{"compound": "orthorhombic BaCaZnS3", "space_group": "Cmcm", "system": "neutral antisite calcium on the barium sublattice (CaBa), 36-atom cell, from the pure elements", "method": "r²SCAN+D3(BJ)-ATM", "defect formation enthalpy ΔHf [eV]": 0.9}
{"compound": "L12 VPd3", "method": "mBEEF", "maximum local spin moment [μB]": 1.889}
{"compound": "hexagonal Mg3Hf3Zr", "space_group": "P63/m", "system": "neutral zirconium monovacancy (VZr), 28-atom cell", "method": "r²SCAN", "mean outward NN displacement Δr around the defect [angstrom]": 0.004, "largest displacement of a host atom [angstrom]": 0.132}
{"compound": "IrSb", "space_group": "P63/mmc", "system": "(11-20) surface, 8.0 Å film", "method": "optPBE-vdW", "remark": "doubtful", "density of states within about 0.2 eV of the Fermi energy [states/eV per atom]": 0.576}
{"compound": "Mg2PdAl", "space_group": "P63/mmc", "system": "(0001) surface, 17.2 Å film", "method": "HSE", "density of states within about 0.2 eV of the Fermi energy [states/eV per atom]": 0.277}
{"compound": "(11-20) hexagonal InVSe2 surface", "space_group": "P-6m2", "system": "8.2 Å film", "method": "PET-OMAD-S (machine-learned potential)", "surface formation energy [J/m^2]": 0.9}
{"compound": "Sc3Te4", "space_group": "Pbam", "system": "I substituting for Te (4-fold site), 1 in 16", "method": "HSE", "density of states within about 0.4 eV of the Fermi energy [states/eV per atom]": 0.302}
{"compound": "cubic Laves phase ZrMo2", "system": "tantalum substitutional on zirconium (TaZr), 1 in 8", "method": "rev-vdW-DF2", "density of states within about 0.4 eV of the Fermi energy [states/eV per atom]": 0.645}
{"compound": "(100) orthorhombic Mo6Ag surface", "space_group": "Fmmm", "system": "7.8 Å film", "method": "AM05", "density of states within about 0.2 eV of the Fermi energy [states/eV per atom]": 0.904}
{"compound": "tetragonal Ru4PdSi5", "space_group": "P4/mmm", "method": "GGA-PBEsol", "V/N [Å3/atom]": 13}
{"compound": "PbGeI4", "space_group": "C2/m", "system": "sheet, 3 layers", "method": "r²SCAN", "ionization energy [eV]": 6.2}
{"compound": "Ir4P3N5", "space_group": "P1", "method": "SevenNet-l3i5 (machine-learned potential)", "vt (polycrystal) [km/s]": 2.111, "Debye temperature derived from elastic moduli [K]": 307.7}
{"compound": "MnC2O6", "space_group": "R-3", "system": "sheet, 2 layers", "method": "MS-B86bl", "E_vac − E_CBM [eV]": 5.6}
{"compound": "InSbSe3", "system": "sheet", "method": "TPSS", "E_vac − E_CBM [eV]": 4.7}
{"compound": "cubic strontium titanate", "system": "rhenium substitutional on strontium (ReSr), 1 in 8", "expt.": "undoped SrTiO3 (cubic perovskite, Pm-3m): band gap = 3.2 eV", "method": "r²SCAN+rVV10", "remark": "doubtful: the cell's symmetry or starting geometry may have kept it from a lower structure", "computed max. energy gap near EF [eV]": 1.236, "computed energy gap between occupied and unoccupied states [eV]": 1.236}
{"compound": "monoclinic Mn2VPO7", "space_group": "Cm", "system": "iron substitutional on manganese (Fe_Mn), 1 in 8", "method": "r²SCAN+rVV10", "net spin magnetic moment per cell [μB]": 39, "maximum local spin moment [μB]": 4.204}